| crystal | space group | system | method | remark | result | experimental value |
|---|---|---|---|---|---|---|
| monoclinic Mg1 O4 Sr1 | C2, no. 5 | +0.5% biaxial strain in the (100) plane | RS-DDH | - | calculated direct band gap 6.542 eV; 50th-percentile optical transition energy 13.11 eV | - |
| cubic Ba1 Bi1 Na1 O6 Ti1 | F-43m, no. 216 | - | DFT (LDA) | - | calculated direct band gap 0.984 eV | - |
| Pt2Ge2TeSe | P21 | +2% uniaxial strain along [010] | evGW0@r²SCAN | - | calculated direct band gap 1.396 eV | - |
| tetragonal Cu2 O2 Sr1 | I4_1/amd, no. 141 | +1% biaxial strain in the (110) plane | DFT-HSE06 | - | calculated direct band gap 3.188 eV | unstrained Cu2 O2 Sr1 (tetragonal, I41/amd): band gap = 3.3 eV (direct) |
| monoclinic Nb1 O8 Sc2 Ta1 | P2, no. 3 | - | DFT (LDA) | - | calculated direct band gap 3.644 eV | - |
| rhombohedral Al5 Ga1 In1 P7 | R3m, no. 160 | - | r²SCAN+SOC | - | calculated direct band gap 1.880 eV | - |
| BeHg2ZnTe4 | P-4m2 | - | DFT-HSE06 | - | calculated direct band gap 1.180 eV; VRH shear modulus G 21.48 GPa; aggregate Young's modulus Y (VRH) 55.89 GPa; elastic stiffness constant C11 78.22 GPa; elastic stiffness constant C12 22.98 GPa; elastic stiffness constant C13 37.73 GPa | - |
| kyanite (Al2SiO5) | - | -1% biaxial strain in the (001) plane | DFT-HSE06 | doubtful: a label or description may not fit the structure that was computed | calculated direct band gap 7.993 eV | unstrained Al2SiO5 (kyanite, P-1): band gap = 9.4 eV (300 K, normal-incidence specular reflectance) |
| orthorhombic Ba1 Ca1 Cd1 Sb2 | Cmc2_1, no. 36 | - | PBEsol+D3 | - | calculated direct band gap 0.573 eV | - |
| rhombohedral Ag1 F6 Na2 Tl1 | R3, no. 146 | -3% biaxial strain in the (11-20) plane | B3LYP | - | calculated direct band gap 3.074 eV | - |
| trigonal Bi2 Ca1 O6 | P-31m, no. 162 | - | DFT-HSE06 | - | calculated direct band gap 2.747 eV | - |
| triclinic C4H20B4Br2N2O6 | P-1, no. 2 | at 3 GPa | r²SCAN+D3(BJ)-ATM+SOC | - | calculated direct band gap 4.050 eV | - |
| C5H10N10O2 | P-1 | - | r²SCAN+D3(BJ)-ATM | - | calculated direct band gap 3.610 eV | - |
| tetragonal Au2 Cd1 S4 Sn1 | I-42m, no. 121 | - | DFT-HSE06 | - | calculated direct band gap 0.310 eV; hole effective mass (harmonic mean over directions) 0.144 mₑ | - |
| orthorhombic In1 O7 Pb2 Y1 | Imma, no. 74 | on the lattice of YInRu2O7 | DFT-HSE06 | - | calculated direct band gap 2.374 eV | - |
| Hf3TiO8 | R-3m | at 15 GPa | WC | - | calculated direct band gap 2.138 eV | - |